With r2SCAN, we obtain for ZrWCo4Ga2 in I41/amd a theoretical band gap of 0.00 eV.